Simulation summary

With PBEsol, we obtain for InGaAlSb₃(11-20) (P3m1, No. 156) (film 4.4 angstroms in thickness) an IP of 4.95 eV.

Calculations on Nb substituting for Mo in a sheet of MoS2 (1 in 12) with PBE (remark: doubtful) yield a net μ_spin per cell of 0.464 μ_B and a largest single-site spin moment (m_max) of 0.035 μ_B.

With PBE, we obtain for hexagonal close-packed nickel(10-10) (film 4.3 angstroms in thickness) a DOS within ~0.2 eV of EF of 2.063 states/eV per atom, a spin polarisation near the Fermi level of -82.56 % and a largest single-site spin moment (m_max) of 0.793 μ_B.

With revTPSS, we obtain for magnesium oxide (Fm-3m, No. 225) a calculated bandgap of 4.67 eV. In experiments on MgO (Fm-3m), the band gap is 8.0 eV (NaCl type).

Calculations on the (110) surface of Ni2GeSi (Pmm2) (4.6 Å film) with PBE yield a ⟨dNN⟩ of 2.349 Å, a slab thickness d between the centres of the outermost atoms of 2.663 Å and a shortest nearest-neighbor distance of 2.312 Å.

With PBE+D3(BJ), we obtain for Hf₂Sn₂Se₃S₅ (Cm, No. 8) a unit-cell edge length a of 13.03 Å, a b-axis lattice constant of 7.352 Å, a c of 5.878 Å, a crystal density of 5.856 g/cm³, a ⟨dNN⟩ of 2.582 Å and a β angle of the conventional unit cell of 92.50 degrees.

Calculations on Sc₃In₂GaN₆ (P3m1, No. 156) with PET-OMAD-S (machine-learned potential) yield a GH of 44.82 GPa, a polycrystalline Young's modulus (Hill) of 121.5 GPa, an elastic stiffness constant C11 of 221.1 GPa, an elastic stiffness constant C12 of 121.9 GPa, an elastic stiffness constant C13 of 119.3 GPa and an elastic stiffness constant C33 of 140.2 GPa.

With PBE, we obtain for Ga₂Al₂P₃As (Pmm2, No. 25) a unit-cell edge length a of 3.936 Å, a b-axis lattice constant of 7.871 Å, a c of 5.557 Å, a crystal density of 3.485 g/cm³, a ⟨dNN⟩ of 2.395 Å and a mean separation ⟨d⟩ between gallium and its 4 closest neighbors of 2.414 Å.

With PBE+D3(BJ), we obtain for WMo₃Se₈ (Pmm2, No. 25) a calculated largest gap near EF of 0.753 eV and a calculated E_gap (HOMO-LUMO) of 0.753 eV.

Calculations on a neutral Mg vacancy (4-fold site) in Mg₂Ti₃O₈ (P6₃mc, No. 186) (26-atom host supercell, chemical potentials taken from the elemental phases) with PBEsol yield a ΔEf of 8.36 eV.

With PBEsol, we obtain for YInAlGaO₆ (R3, No. 146) a cell volume per atom of 10.7 Å^3/atom.

With MACE-MPA-0 (machine-learned potential), we obtain for CoNiCu2 (Pmmm) a lowest Γ-point phonon frequency excluding acoustic modes (imaginary reported as negative) of 97.48 cm-1.